First-principles data

With DFT (r2SCAN), we obtain for P-site Cl in zinc-blende gallium phosphide a Cl local moment for q = -1 (PAW sphere) of 0.03 μB. With DFT (r2SCAN), we obtain for Cl on N's site in BN (F-43m) a Cl local moment for q = -1 (PAW sphere) of 0.02 μB.